Crystal, Space group, Case, Theory, Remark, Result
*BHN(C(CH3)(NCH(CH3)2))(CH(CH3)2) → *iPr-amd + *BH step on copper (111), -, "iPr-amd: N,N'-diisopropylacetamidinate", optB88-vdW//rev-vdW-DF2, the same calculation in rev-vdW-DF2 missed its lab check, activation barrier relative to the adsorbed reactant 1.32 eV
aqueous-phase displacement of H2O from the [GaF(H2O)5]²⁺ ion by F⁻ to form [GaF2(H2O)4]⁺, -, -, ωB97M-V/SMD//B3LYP-D4 with no outer waters, this method missed its lab check; the method's mean absolute error on like measurements is 8.1 log units, log10 K_assoc at T = 25 °C 22.8; ΔG° of reaction at 25 °C -130.3 kJ/mol
adsorbed CH3C(CH3)CHC(CH3)CH3 on Ru(0001), -, -, rev-vdW-DF2, "this method missed its lab check; some starts fell apart, so it may be short-lived", ΔE_form (ref. CH4(g) and H2(g)) 3.79 eV
the reaction SiCH3* + H* → CH4* + Si* on Si-terminated tetragonal WSi2(112), -, -, RPBE//rev-vdW-DF2, not checked against measurements, ΔEr (each adsorbed species calculated separately) 0.32 eV
a-InGaZnO (In:Ga:Zn = 1:3:6), -, "Ga atom (bonded to 4 O; 3.61 Å from the defect) at interstitial H (charge -1; as H on metal; nearest metals Zn at 1.6 Å, Zn at 1.7 Å, Zn at 2.7 Å, Zn at 3.0 Å and Zn at 3.0 Å)", LAK on r2SCAN geometries, such values missed their lab check; a learned potential made the glass; usually not the lowest form at this charge, ⁷¹Ga quadrupolar coupling constant C_Q -18.7 MHz
amorphous Al2O3 with 7.2×10¹⁴ OH/cm², -, "Mo(CO)6 adsorbed on a full inhibitor layer of butylphosphonic acid (bound by BuPO3H2 + OH* → PC4H10O3* + H2O; 5.4 per nm²), 1.11 nm² cell, gas at 10 Pa", transition-state theory on optB88-vdW//r2SCAN+rVV10, not checked against measurements; one patch of a glass that a learned potential made; the reference layer relaxed to a lower form; the slab has a lower form; with estimated vibrations, "base-10 logarithm of the equilibrium fractional coverage of the intact adsorbate at 250 °C, without reactions -7.2"
InGaZnO4, P2/m, "Zn on Ga's site, Ga and Zn ordered in rows, charge 0, spin 1/2, about Cs symmetry, nucleus: Zn with 4 O at 1.94 to 1.98 Å, part of the defect, 2.52 Å from the atom with the most spin", r2SCAN on HSE06 geometries, -, CQ(⁶⁷Zn) 8.33 MHz; spin density integrated over the atom's Voronoi cell 0.028 electrons
"lanthanum-doped Hf0.5Zr0.5O2 in the polar Pca2_1 phase, La on 6.25% of cation sites with compensating V_O on 1.56% of O sites", -, "clamped to the polar phase's (111) plane at -2% biaxial strain, in its own lowest orientation, one quasi-random Hf15Zr15La2O63 cell", LDA, not checked against measurements, shortest cell edge in the pseudocubic setting 4.990 Å; intermediate pseudocubic lattice parameter 5.041 Å; length of the longest pseudocubic cell edge 5.176 Å
bare Mo(110), -, "surface Mo atom (bonded to 10 Mo, and to Cl of the adsorbate; 0.1 Å above the adsorbate-free surface's top heavy atom; one of 2 alike) beside intact adsorbed Si(nPr)Cl3, coverage 0.89 per nm²", r2SCAN ΔSCF on r2SCAN+rVV10 geometries, "its lab check passed, but had no case like this; at best metastable, as a reacted form is lower", "Mo 3d5/2 BE (vs. EF, one-point calibration to experiment) 227.74 eV; Mo 3d5/2 relative binding energy (substrate line set to zero) -0.16 eV; Mo 3d5/2 BE shift from the substrate line (initial-state part only) -0.01 eV; final-state term of ΔEB(Mo 3d5/2) relative to the substrate peak -0.15 eV"
deprotonation of aqueous [Ga(C2H8N2)(H2O)4]³⁺ to give [Ga(C2H8N2)(OH)(H2O)3]²⁺ and H⁺, -, "ligand, in any protonation state: ethylenediamine", r2SCAN-D4/SMD//B3LYP-D4 with 12 explicit outer waters, the same calculation in ωB97M-V/SMD missed its lab check; the method's mean absolute error on like measurements is 2.6 log units, acid ionization constant (pK_a) at 25 °C 2.8
dissociative electron attachment to gas-phase GaH2Br yielding Br⁻ and GaH2, -, -, B2GP-PLYP-D3(BJ)//ωB97X-D3(BJ), not checked against measurements, thermochemical threshold at 0 K 0.74 eV
reaction [Ni(C2H3O2)(H2O)5]⁺ + C2H3O2⁻ ⇌ [Ni(C2H3O2)2(H2O)3] + 2 H2O in aqueous solution, -, "ligand, in any protonation state: acetate", PBE0-D3(BJ)/SMD//B3LYP-D4 with no outer waters, the same calculation in ωB97M-V/SMD missed its lab check; the method's mean absolute error on like measurements is 8.8 log units, log10 K_assoc at T = 25 °C 6.2